Calculations on ZrTaWSi6 in P2 (+1.5% uniaxial strain along [010]) with PET-MAD-S 1.6 (machine-learned potential) yield a volume of 14.7 Å³ per atom.